Calculated properties

MgNi3O7 in R-3c, (0001) surface, no spin by r2SCAN => ionization potential 8.5 eV